Calculated properties

Q: What does r2SCAN+rVV10 give for the reaction Nb-O + H2O → Nb-OH + H-O of one molecule with one Nb-O bond in amorphous Nb2O5 (at one 2 Å bond picked as typical, with the attacked Nb bonded to 6 O, and the leaving O to 2 Nb at an angle of 163° to the bond, at the transition state) (remark: a learned potential made the glass; other bonds change too; the attacked bond doesn't fully break)?
A: The distance from the attacked Nb to the leaving O is 2.17 Å, the distance from the attacked Nb to the molecule's O is 2.60 Å, the distance from the molecule's O to the transferred H is 1.41 Å and the distance from the leaving O to the transferred H is 1.05 Å.